CsSiBr3 (space group R3m) was studied in r2SCAN+rVV10 with independent particles and r2SCAN+rVV10's gap, where its ε_∞ (IPA) equals 5.45 and its difference in optical absorption threshold between polarizations equals 0.16 eV.

Within r2SCAN+rVV10 with independent particles and r2SCAN+rVV10's gap, LiMgAs (space group F-43m) is found to have an ε_∞ (IPA) of 7.17 and a difference in optical absorption threshold between polarizations of 0.00 eV.

Within r2SCAN with independent particles and HSE06's gap, RbSbB2O6 (space group Pmn2_1) is found to have an ε_∞ (IPA) of 2.69, a V-number of 57.2, a difference in optical absorption threshold between polarizations of 0.45 eV and an α(589 nm) of 0.00 per μm.

Within r2SCAN+rVV10 with independent particles and HSE06's gap, NaSn2Br5 (space group P2_1/m) is found to have an ε_∞ (IPA) of 4.56, a V-number of 13.2, a difference in optical absorption threshold between polarizations of 0.63 eV, a maximum theoretical power conversion efficiency (PCE) of a solar absorber layer 500 nm thick of 2.6 % and an α(589 nm) of 0.00 per μm.

Within r2SCAN with independent particles and vdW-DF-cx's gap, BaCdTe2 (space group Cmc2_1) is found to have an ε_∞ (IPA) of 8.52 and a difference in optical absorption threshold between polarizations of 0.29 eV.

Within an independent-particle absorption spectrum (r2SCAN+rVV10, shifted to HSE06's gap), RbKSe2 (space group P-62m) is found to have an ε_∞ (IPA) of 3.55, a static birefringence Δn (IPA) of 0.344, an independent-particle refractive index in the long-wavelength limit of 1.89 and a computed absorption onset relative to the band gap of 2.15 eV.

RbAuS (space group Cmcm) (gap: HSE06, wavelength: 589, thickness: 500) was studied in r2SCAN with independent particles and HSE06's gap, where its ε_∞ (IPA) equals 4.60.

Within an independent-particle absorption spectrum (r2SCAN+rVV10, shifted to HSE06's gap), As2O5 (space group P212121) is found to have an ε_∞ (IPA) of 3.29, a static birefringence Δn (IPA) of 0.027, an independent-particle refractive index in the long-wavelength limit of 1.81, a V-number of 42.2, a difference in optical absorption threshold between polarizations of 0.19 eV and a computed absorption onset relative to the band gap of 0.77 eV.